Simulation summary

Cd2 S1 Se1 [#115] / HSE06 hybrid DFT / energy of mixing from CdS and CdSe in the F-43m structure: 6.040 meV/atom